First-principles data

formula; symmetry; case; functional; result
Y6BS5; C2/m; -; r2SCAN; D(E) averaged from about 0.4 eV below to about 0.4 eV above EF 0.314 states/eV per atom
Mg2FeO4; Fddd; -; LDA; "D(E) averaged from about 0.4 eV below to about 0.4 eV above EF 0.397 states/eV per atom; degree of spin polarisation around EF 99.97 %; maximum atom-resolved spin moment 3.346 μB"
AuIn2; Fm-3m; Hf substituting for In, 6.25% Hf; PBEsol; D(E) averaged from about 0.4 eV below to about 0.4 eV above EF 0.381 states/eV per atom
IrNi2Pd3; Amm2; -; MS-PBEl; "D(E) averaged from about 0.4 eV below to about 0.4 eV above EF 1.014 states/eV per atom; degree of spin polarisation around EF -21.33 %; maximum atom-resolved spin moment 1.175 μB"